Simulation summary

Formula; Symmetry; Method; Bulk modulus [GPa]
Ba2Ni3Ga; Pmm2; DFT (PBEsol); 57
Cu2AgC3N3S3; Cm, no. 8; PET-OMAD-S (machine-learned potential); 45
LaPtO4; P-1, no. 2; hybrid DFT (HSE06); 94
Pb4CdS5; R-3m, no. 166; PET-MAD-S 1.6 (machine-learned potential); 60
RhMg; R-3m, no. 166; PET-OMAD-S (machine-learned potential); 122
Cs2Ti2O5; C2/m, no. 12; DFT (PBEsol); 58
Rh2B; Pnnm; DFT (PBEsol); 263
Ge5Si3C2; R3m; PET-MAD-S 1.6 (machine-learned potential); 99
Ti2Ru3AgAl2; I-4m2, no. 119; DFT (PBEsol); 202
MgScHf; P3m1, no. 156; HSE12; 63
Sr3Ca3Ag4Zn2; C2/m, no. 12; DFT (PBEsol); 35
Mn2SnNi9; P-3m1, no. 164; MACE-MPA-0 (machine-learned potential); 183